r²SCAN+rVV10 gives Pd on Al's site in Al4Sb3As (P-43m) (an ordered alloy) a nearest-neighbour Pd–As distance, charge state +1 of 2.46 angstrom, an off-center displacement of Pd (charge state +1) of 0.25 angstrom, a nearest-neighbour Pd–As distance, charge state 0 of 2.46 angstrom, an off-center displacement of Pd (charge state 0) of 0.27 angstrom, a nearest-neighbour Pd–As distance, charge state -2 of 2.46 angstrom and an off-center displacement of Pd (charge state -2) of 0.14 angstrom.